DFT results

With r2SCAN, we obtain for tetragonal SnIn₉Mg₂ [P4/mmm, no. 123] an unscreened Drude plasma energy of 7.29 eV, a minimum principal-axis bare plasma energy ħω_p,min of 6.91 eV, an energy of the lowest plasmon mode of 11.41 eV, a localized surface plasmon resonance quality factor −ε1/ε2 at 633 nm of 2.7, an absorptance averaged over the solar spectrum in the opaque limit of 10 % and a daylight transmittance of a 10 nm film of 14 %. Calculations on Sc5CoPd4 [P4/mmm] with r2SCAN yield a N_3d(EF) of Sc in states/(eV·Sc atom) of 0.55, a N_3d(EF) of Co in states/(eV·Co atom) of 0.22 and a N_4d(EF) of Pd in states/(eV·Pd atom) of 0.17.